DFT results

With r2SCAN meta-GGA, we obtain for W segregated at the Σ7 (321)[-111] symmetric tilt grain boundary in fcc Rh (solute swapped for a Rh atom 0.5 Å from the plane of the boundary, one per 0.81 nm² of boundary area) (remark: this method missed its lab check) an energy of the segregated solute minus that of the solute on a substitutional site in bulk Rh of 0.13 eV.